Computed values

Calculations on Ta3V2S8 (space group C2/m, No. 12) with SCAN+rVV10 (remark: doubtful: it includes the strain energy of another functional's geometry) yield a V5S8–Ta5S8 mixing energy (C2/m endmembers as reference) of -12.68 meV/atom.